[HSE06] Sc2Rh4ZnAl in R-3m: average volume per atom = 14.8 Å³ per atom
[PBEsol] IrZn2Ge in P63/mmc: average volume per atom = 15.3 Å³ per atom
[PBEsol] GaAuSr in Pnma, #62: average volume per atom = 23.0 Å³ per atom
[PET-OMat-S (machine-learned potential)] Ni4Ti3Ge4 in Immm, #71, pressurized to 3 GPa: average volume per atom = 13.8 Å³ per atom
[PET-OMat-S (machine-learned potential)] CaTi2In4 in I4/mmm: average volume per atom = 22.5 Å³ per atom
[r2SCAN] ZnCd2SSe2 in Cmc2_1, #36: average volume per atom = 25.4 Å³ per atom
[PBEsol] ordered Sn0.5Ge0.5 in P6_3/mmc, #194 (remark: doubtful: it relaxed to a cell whose proportions differ from the given one's by over 8%): average volume per atom = 23.4 Å³ per atom
[MACE-MPA-0 (machine-learned potential)] AgNi2Pd4Co in P4mm, #99: average volume per atom = 14.2 Å³ per atom
[r2SCAN] Mg2HgS2Se in P3m1, #156: average volume per atom = 24.8 Å³ per atom
[PBEsol] In3Y2Ce in P4/mmm, #123: average volume per atom = 25.5 Å³ per atom
[r2SCAN] TaAg in P4/mmm: average volume per atom = 17.3 Å³ per atom
[PBEsol] Ni3TiSi2 in C2/m, #12: average volume per atom = 12.2 Å³ per atom